{"compound": "corundum (Al2O3)", "system": "substitutional Ir on the Al site, charge +2, spin 1, about C1 symmetry, nucleus: Ir with 6 O at 1.87 to 1.98 Å, part of the defect and with the most spin", "method": "DD-PBE0 on HSE06 geometries", "remark": "transition-metal guests' couplings missed their lab check; the orbital term is left out, and may be large; the isotropic part lacks core polarization", "anisotropic ¹⁹³Ir hyperfine constant b (A∥ = a + 2b) [MHz]": 11.3}